Formula & Symmetry & Case & Theory & Remark & Result \\
\hline
nickel monoaluminide & #221 & uniaxial tension along [100] superimposed on a constant hydrostatic pressure of 4 GPa, other stress components relaxed, stress and strain relative to the hydrostatic state & DFT-r2SCAN & past the first instability in r2SCAN & strain enthalpy at 40% tensile strain 352.1 meV atom⁻¹; strain enthalpy at 42.5% tensile strain 404.8 meV atom⁻¹; strain enthalpy at 45% tensile strain 461.3 meV atom⁻¹; strain enthalpy at 47.5% tensile strain 520.9 meV atom⁻¹; strain enthalpy at 50% tensile strain 583.3 meV atom⁻¹; strain enthalpy at 52.5% tensile strain 647.8 meV atom⁻¹ \\
the reaction Al(CH3)2ClI* → Al(CH3)ClI* + CH3* on Al-terminated Al3Ti(110) & - & - & optB88-vdW//rev-vdW-DF2 & this method puts whole depositions too far uphill & energy change of the surface reaction, each species adsorbed on its own -0.21 eV \\
CHOH* dissociation to CH* + OH* on Al$_3$Ta(110)-Al & - & - & RPBE//rev-vdW-DF2 & - & reaction barrier measured from the adsorbed reactant 0.04 eV \\
O vacancy with extra NH, near the a-HfO$_2$/a-In$_2$O$_3$ interface & - & at a depth of 1.0 Å in amorphous HfO$_2$ from interface 1 & DFT-HSE06 & one site in one model; not checked against measurements & binding energy (positive if bound) relative to a free NH radical, charge 0 before and after 5.26 eV \\
amorphous InGaZnO4 & - & O atom (bonded to 1 Ga and 2 Zn; 3.58 Å from the defect) at interstitial H (charge +1; as a hydroxyl; nearest metals Zn at 2.3 Å, Zn at 2.5 Å, In at 2.5 Å, In at 2.6 Å and In at 2.8 Å) & DFT-r2SCAN & such values missed their lab check; a learned potential made the glass & ¹⁷O quadrupolar coupling constant C_Q 4.60 MHz; asymmetry parameter η of the electric field gradient tensor 0.39 \\
gaseous Mo(CH2SiH2CH2SiH2N(CH3)2)(N(CH3)2)3 & - & - & ωB97M-V//ωB97X-D3(BJ) & - & ground-state spin degeneracy 2S+1 1 \\
removal of one hydrogen atom from an isolated SiH(SH) molecule to leave Si(SH) & - & - & CCSD(T)//ωB97X-D3(BJ) & not checked against measurements & bond dissociation energy (BDE) at 0 K 3.18 eV \\
O$_3$* on rutile SnO$_2$(110) fluorinated with 4.7 on-top and 4.7 bridging F per nm² & - & associative (non-dissociative) adsorption at 0.78 nm⁻² & HSE06-D3//r²SCAN+rVV10 & not checked against measurements; depends on the slab's thickness & adsorption energy (negative if bound) -0.20 eV \\